Computed values

[r2SCAN meta-GGA] ZnSn2As3 (010) in Cc (remark: on (010), next to As and Sn): barrier to splitting gaseous H2 in r2SCAN = 0.87 eV, barrier to splitting adsorbed H2 in r2SCAN = 0.92 eV, transition-state energy for splitting H2 in r2SCAN = 0.87 eV, energy of H2's fragments side by side in r2SCAN = 0.63 eV
[r2SCAN meta-GGA] hexagonal Gd2O3 (01-11) in P-3m1 (remark: on (01−11), next to Gd and O): barrier to splitting gaseous H2 in r2SCAN = 0.15 eV, barrier to splitting adsorbed H2 in r2SCAN = 0.24 eV, transition-state energy for splitting H2 in r2SCAN = 0.15 eV, energy of H2's fragments side by side in r2SCAN = -0.03 eV
[r2SCAN meta-GGA] FeSiB (131) in Cmcm (remark: on (131), nearest to Fe): barrier to splitting gaseous H2 in r2SCAN = 0.14 eV
[the study of a molecule's splitting in DFT (r2SCAN, on a path from the gas that only a learned potential relaxed)] Fe3Ir5 in Cmmm, (221) surface (remark: on (221)): barrier to splitting gaseous H2 in r2SCAN = 0 eV